First-principles data

gallium nitride, Al–Mg defect pair (AlGa–MgGa), charge 0, spin 1/2, about C1 symmetry, nucleus: Ga with 4 N at 1.91 to 1.96 Å, 1.91 Å from the atom with the most spin, the lower in isotropic coupling's size of 2 such by hybrid DFT (HSE06) (remark: may not be the lowest state of this charge; not fully relaxed; the cell is far too small for this state; the isotropic part lacks core polarization) → gallium-69 hyperfine parameter along the principal axis of weakest coupling -31.4 MHz, intermediate-magnitude principal value of the ⁶⁹Ga hyperfine tensor -34.4 MHz, gallium-69 hyperfine parameter along the principal axis of strongest coupling -34.9 MHz